First-principles data

Task: estimate the r2SCAN result for Ag1 Ir17 Mg36 (P4/mmm, No. 123).
Answer: formation energy -0.3 eV per atom

Task: estimate the r2SCAN result for Ga1 Li1 Mg6 O8 (P4/mmm, No. 123).
Answer: formation energy -2.7 eV per atom